Simulation summary

GaAuCa₄ (C2/c) by r²SCAN -> EFG tensor eigenvalue V_zz for Au 12.9 ×10²¹ V/m², (V_xx − V_yy)/V_zz at the Au site 0.36, size of the Au NMR quadrupolar coupling C_Q 170 MHz, highest Au NQR frequency 86.8 MHz
PtRh₂MgB (P4/mmm) by r²SCAN -> EFG tensor eigenvalue V_zz for Pt -19.9 ×10²¹ V/m², (V_xx − V_yy)/V_zz at the Pt site 0.00, EFG tensor eigenvalue V_zz for B 0.01 ×10²¹ V/m²
ZnRu₂Cr (P4/mmm) by r²SCAN + spin-orbit coupling -> μ_orb of Ru (spins ∥ c) 0.045 Bohr magnetons, local orbital moment on Ru for spin quantisation along the a axis 0.036 Bohr magnetons
calcite calcium carbonate (R3̄c), at 300 K by r²SCAN -> four-phonon share of heat-carrying phonon scattering in per cent 17, coherence contribution to lattice thermal conductivity in percent 12
Pt₆MnMo (P4/mmm) by r²SCAN + spin-orbit coupling -> μ_orb of Mo (spins ∥ c) 0.066 Bohr magnetons, μ_orb of Mn (spins ∥ c) 0.029 Bohr magnetons, local orbital moment on Mo for spin quantisation along the a axis 0.054 Bohr magnetons, local orbital moment on Mn for spin quantisation along the a axis 0.029 Bohr magnetons
RuAl (100) contact on Sr₂Nb₂O₇ (010) by r²SCAN+rVV10 with HSE06 band edges (remark: this method failed a lab check: a barrier's change between two metals on one substrate) -> electron injection barrier 0.02 eV
LaIr2B2C (I4/mmm), 193Ir Mössbauer spectrum by r²SCAN -> quadrupole splitting ΔE_Q of Ir 5.61 mm/s, EFG tensor eigenvalue V_zz for Ir 36.4 ×10²¹ V/m², (V_xx − V_yy)/V_zz at the Ir site 0.00
CsCa(N₃)₃·H₂O (P1̄), missing H atom (v_H), site 2i at 0.03 0.54 0.31 by HSE06 (remark: further charges may be stable) -> ε(+/-) − E_v 1.36 eV, E_c − ε(+/-) 4.05 eV
Ir₂CoCr (Pmm2) by r²SCAN -> EFG tensor eigenvalue V_zz for Co 0.22 ×10²¹ V/m²
MoN deposited on AlGaN₂ (101̄0) by r²SCAN -> specific interfacial energy 1.05 J/m2
WSe₂ (tungsten diselenide) (P6₃mc), n-type conduction by r²SCAN + spin-orbit coupling (remark: The undoped crystal's own electrons and holes change the coefficient by 10 μV/K or more up to 10¹⁸ per cm³ at 900 K, and the second set's often at heavier doping and lower temperature too. Those values hang on the gap, and on giving electrons and holes the same relaxation time. r2SCAN usually makes a gap too narrow. HSE06 gives these bands a gap of 1.46 eV) -> peak relaxation-time-normalized power factor at room temperature 15 ×10¹⁰ W/(m K² s), peak relaxation-time-normalized power factor at 600 K 52 ×10¹⁰ W/(m K² s), peak relaxation-time-normalized power factor at 900 K 84 ×10¹⁰ W/(m K² s)
SrAl₂O₇B₂ (R3̄c), at 300 K by r²SCAN -> phonon thermal conductivity in the a direction inside one 100 nm grain 3.1 W/(m·K), b-axis κ_ph within one 100 nm crystallite 3.1 W/(m·K), lattice thermal conductivity κ_L of an individual 100 nm crystallite along the c axis 2.5 W/(m·K)